DFT results

In₃Ga₅P₈ in #156
functional: HSE06@PBE
computed E_g: 1.34 eV

LaBiAl2O6 in P4/mmm
functional: HSE06@PBE
computed E_g: 4.34 eV

rocksalt lead telluride, ε_[001] = +1%, uniaxial
functional: GW (G0W0@PBE)
computed E_g: 1.16 eV
experiment: unstrained PbTe (Fm-3m): band gap = 0.3 eV (298 K)

Sc₃SnB in #221, at p = 6 GPa
functional: LDA
computed E_g: 0.00 eV

Ge₃Si₈C₃ in #8
functional: PBE
computed E_g: 0.00 eV

PtPd in #227
functional: rSCAN
computed E_g: 0.00 eV

cubic aluminum phosphide, shear strain of +2.25% between the [110] and [001] directions
functional: GW (G0W0@PBE)
computed E_g: 2.22 eV
experiment: unstrained AlP (sphalerite, F-43m): band gap = 2.5 eV (298 K)

t-zirconia, +1.5% equibiaxial strain in (110)
functional: GW (G0W0@PBE)
computed E_g: 5.47 eV
experiment: unstrained ZrO2 (tetragonal, P42/nmc): band gap = 5.8 eV